At the PBEsol level, the band of the B-O stretch of O bonded to B and Si (one mode per cell) at the reacting site after the step O-H* + BCl3 → O-BCl2* + HCl on (101) surface of α-cristobalite SiO2 with 4.9 Q³ silanols/nm² (1.6 nm² cell) (remark: not checked against measurements; the product may have lower forms) shows an infrared intensity (per cell, field normal to the surface) of 390 km/mol. According to HISS, N3≡Ga• + OH near the polar-face Si3N4/GaN interface (0.6 Å into the GaN from interface 1, the Ga face, (0001), of GaN against Si3N4) (remark: one site in one model; the site was built around H, so may be tight; a lower structure may be missing; its depth differs with its charge; not checked against measurements) has a binding energy (positive if bound) relative to a free OH radical (charge 0 before and after) of 4.53 eV, a binding energy (positive if bound) relative to a free OH radical (Fermi level at the VBM of GaN) of 1.53 eV, a binding energy (positive if bound) relative to a free OH radical (Fermi level at mid-gap of GaN) of 3.56 eV and a binding energy (positive if bound) relative to a free OH radical (Fermi level at the CBM of GaN) of 4.14 eV. At the rev-vdW-DF2 level, the reaction TiCp2(NH)* → TiCp2* + NH* on N/Ti-terminated TiN(100) (remark: this method puts whole depositions too far uphill) shows a reaction energy (each species adsorbed separately) of 2.14 eV. According to HSE06, a B_{Al}-C_{N} pair in aluminum nitride (AlN) (charge +2, spin 1/2, about Cs symmetry, nucleus: Al with 4 N at 1.88 to 1.93 Å, 4.97 Å from the atom with the most spin, mean of 2 alike) (remark: the sign means little, as η is near 1) has a quadrupole coupling eQVzz/h of ²⁷Al of 2.38 MHz and a field-gradient asymmetry η of 0.97. At the PBEsol level, the polar Pca2₁ phase of Hf0.5Zr0.5O2 with 12.5 cat.% Sc and 6.25 cat.% W (stress-free, one quasi-random Hf13Zr13Sc4W2O64 cell, single domain, axis 1 the long one and 3 along the polarization as counted from fluorite) (remark: not checked against measurements) shows a piezoelectric constant e33 of -1.65 C/m², a piezoelectric constant e31 of -2.20 C/m², a piezoelectric constant e32 of -1.80 C/m², a piezoelectric constant e15 of -0.40 C/m² and a piezoelectric constant e24 of 0.65 C/m². According to G0W0@ωB97X-D3(BJ)//ωB97X-D3(BJ), gaseous Mo(CO)3(PF3) (name: tricarbonyl(trifluorophosphine)molybdenum) (remark: not checked against measurements) has a binding energy of occupied level 13 (counted from the highest, with levels of like energy grouped) of 18.3 eV, a binding energy of occupied level 14 (counted from the highest, with levels of like energy grouped) of 18.6 eV, a binding energy of occupied level 15 (counted from the highest, with levels of like energy grouped) of 19.1 eV, a binding energy of occupied level 16 (counted from the highest, with levels of like energy grouped) of 19.3 eV, a binding energy of occupied level 17 (counted from the highest, with levels of like energy grouped) of 22.4 eV and a binding energy of occupied level 18 (counted from the highest, with levels of like energy grouped) of 33.8 eV. According to r2SCAN, a freestanding 1.25-nm-diameter nanowire oriented along the [0001] direction of Pd2Al3 [#164] (40 atoms per repeat, as Al24Pd16) has a density of states at the Fermi level of 0.342 states/(eV atom). According to r2SCAN, a Zn atom (bonded to 4 O; 3.85 Å from the defect) at interstitial H (charge -1; as H on metal; nearest metals Zn at 1.7 Å, In at 1.9 Å, Zn at 2.8 Å, Zn at 3.0 Å and Zn at 3.4 Å) in amorphous In-Zn oxide (In:Zn = 2:1) (remark: not checked against measurements; a learned potential made the glass; usually not the lowest form at this charge; includes a lasting rearrangement of the glass; without the cell's charged background, about 0.2 eV higher per unit of positive charge; with the core hole its sign may differ) has an initial-state Zn 1s binding-energy shift (relative to its element's mean in the defect-free film) of -0.11 eV and an initial-state Zn 1s binding-energy shift (relative to the same atom without the defect) of -0.41 eV. According to HSE06 on r²SCAN geometries, an O atom (bonded to 3 In and 1 Ga at 2.07 to 2.23 Å) in amorphous 3:2:1 indium-gallium-zinc oxide (defect-free, quenched sample 8) (remark: such values missed their lab check; a learned potential made the glass; the sign means little, as η is near 1) has a quadrupole coupling C_Q of ¹⁷O of -2.30 MHz. According to HSE06, tetragonal (P42/nmc) ZrO2:V,N with V at a cation-site fraction of 6.25% and N at an anion-site fraction of 3.12% (stress-free, one quasi-random Zr30V2O62N2 cell) (remark: the same calculation in r2SCAN+rVV10 missed its lab check) has a mean static permittivity (at fixed strain) of 48.6, a lowest principal static permittivity (at fixed strain) of 20.4, a middle principal static permittivity (at fixed strain) of 55.9 and a highest principal static permittivity (at fixed strain) of 69.4. According to r²SCAN+rVV10, the etch step PF3(g) → F (on 2 Mg) + PF2 (on 2 Mg and 1 O), with the surface's Mg-O parted (PF3 breaking its P-F bond) on adsorbate-free MgO(100) (1.41 nm² cell) (remark: the saddle covers only a later part of the step; the saddle may be that of another motion) has a zero-point correction to the transition-state energy (relative to the separated reactants) of 0.02 eV. According to HSE06, V_Ga near the interface of pseudomorphic Al0.5Ga0.5N on GaN(0001) (1.6 Å into the Al0.5Ga0.5N from interface 1, the Ga face, (0001), of GaN against Al0.5Ga0.5N, at a site bonded to 4 N) (remark: one site in one model) has a net spin moment (charge state -1) of 2 μB, a shortest distance across the vacancy, N-N (charge state -1) of 3.42 Å and a largest Hirshfeld spin of one atom, on N (charge state -1) of 0.72 μB. According to HISS, a Mg_{Hf}-H_{i} pair in monoclinic hafnium oxide (net spin 1 μB at charge 0 and 0 μB at charge -1) (remark: one charge is never the lowest (negative U); such values missed their lab check) has an effective phonon energy (charge 0, along the 0/-1 configuration coordinate) of 28 meV, a relaxation energy (charge -1, from the geometry of charge 0) of 1.73 eV, a Huang Rhys factor (charge -1, from the geometry of charge 0) of 50, an effective phonon energy (charge -1, along the 0/-1 configuration coordinate) of 31 meV and an emission width at 0 K (electron capture at charge 0) of 0.60 eV. According to PBEsol at r²SCAN's lattice, a B_{Si}-N_{C} pair in 3C-silicon carbide (3C polytype, charge 0, C3v symmetry) has a mean distance from B to 3 C neighbours (for the defect's B) of 1.664 Å and a mean distance from N to 3 Si neighbours (for the defect's N) of 1.823 Å. According to HSE06, vanadium on Mo's site in free-standing monolayer MoSi2N4 (remark: a hybrid suits the metal reservoir poorly; not checked against measurements) has a formation energy when neutral (from bcc V and bcc Mo) of -0.05 eV. According to r2SCAN, platinum silicide (PtSi) [#62] (MnP-type structure, axes b < a < c, in shear on (010) along [001], other stresses relaxed) (remark: in r2SCAN the structure is unstable, or nearly so, even before it's strained) has a true shear stress (at 19.2% shear strain) of 9.97 GPa and a true shear stress (at 21% shear strain) of 8.62 GPa.